{"formula": "AuInPd", "sg": "F-43m", "xc": "DFT (PBEsol)", "remark": "doubtful: the cell and its end members may not have kept one structure", "AuIn2–AuPd2 mixing energy (Fm-3m endmembers as reference) [meV/atom]": -224.8}